First-principles data

At the HSE06 level, hexagonal ScAgGa(11-20) surface (P6_3/mmc) (4.4 Å thick film) shows a calculated band gap of 0.00 eV.

At the HSE06 level, tetragonal BeZn3Te4(100) surface (I-42m) (11.9 Å thick film) shows a calculated band gap of 1.79 eV.